{"compound": "L10 PtZn", "method": "rSCAN", "density of states within about 0.2 eV of the Fermi level [states/eV per atom]": 0.216, "mean Fermi velocity [10⁵ m/s]": 11.83}
{"compound": "Co1 Ge4 Ni2 Ti1", "space_group": "Pm, #6", "method": "PBE+SOC", "density of states within about 0.2 eV of the Fermi level [states/eV per atom]": 0.567}
{"compound": "N1 Ti1", "method": "DFT-PBE", "density of states within about 0.2 eV of the Fermi level [states/eV per atom]": 0.405, "mean Fermi velocity [10⁵ m/s]": 7.288}
{"compound": "Ti3Co3Si2Ge", "space_group": "P-6", "system": "-2% biaxial strain in the (0001) plane", "method": "DFT-PBE", "density of states within about 0.2 eV of the Fermi level [states/eV per atom]": 0.672, "energy relative to the unstrained cell [meV/atom]": 9.358, "mean in-plane stress, positive in tension [GPa]": -6.114}
{"compound": "C1 Si2 Sn1", "space_group": "Pmm2, #25", "system": "2.5 GPa", "method": "DFT-PBE", "density of states within about 0.2 eV of the Fermi level [states/eV per atom]": 0.243, "mean Fermi velocity [10⁵ m/s]": 8.746}
{"compound": "Sn6SiC3", "space_group": "R3m", "method": "LAK", "density of states within about 0.2 eV of the Fermi level [states/eV per atom]": 0.368}
{"compound": "Hf2 N4 Nb1 Zr1", "space_group": "Cmmm, #65", "system": "uniaxial ε_[001] = -4.5%, ε⊥ = 0", "method": "DFT-r2SCAN", "density of states within about 0.2 eV of the Fermi level [states/eV per atom]": 0.327, "uniaxial stress, positive in tension [GPa]": -25.93}
{"compound": "Ru1 Si1 Zr1", "space_group": "P-62m, #189", "system": "(0001) plane strained biaxially by -2%", "method": "DFT-PBE", "density of states within about 0.2 eV of the Fermi level [states/eV per atom]": 0.454, "energy relative to the unstrained cell [meV/atom]": 12.40, "mean in-plane stress, positive in tension [GPa]": -6.207}